Calculated properties

Compound  Space group  Theory  Formation energy per atom [eV/atom]
C6 N1 Nb14 Se7 Te7  P3  r²SCAN+rVV10  -0.80